{"compound": "adsorbed CHNCH on Pt(111)", "method": "rev-vdW-DF2", "minimum adsorbate–surface C–Pt distance [Å]": 1.97, "C–H bond length in the adsorbate [Å]": 1.10, "longest carbon-nitrogen bond length in the adsorbate [Å]": 1.38}